We ran EAM (force field) on Co7Cu in P4/mmm and found that its Hill-averaged shear modulus GH is 60.72 GPa, its VRH Young's modulus is 162.5 GPa, its second-order elastic constant C11 is 277.6 GPa, its second-order elastic constant C12 is 78.27 GPa, its second-order elastic constant C13 is 146.7 GPa and its second-order elastic constant C33 is 204.9 GPa.